Calculated properties

crystal, functional, remark, atomic adsorption energy with respect to the isolated atom (negative means binding) [eV]
a single Ta adatom on Al(110), r2SCAN+rVV10, "this method missed its lab check on metal adatoms; the adatom is metastable, as it's lower once it enters or rearranges the surface", -6.138